With r2SCAN, we obtain for PtCuAl₂ (No. 156) (remark: doubtful) a mean Fermi speed of 7.445 10⁵ m/s, a directionally averaged resistivity–mean free path product of 10.71 10⁻¹⁶ Ω m², a (ρλ)_ab of 11.20 10⁻¹⁶ Ω m² and a product of resistivity and electron mean free path along the c direction of 9.859 10⁻¹⁶ Ω m².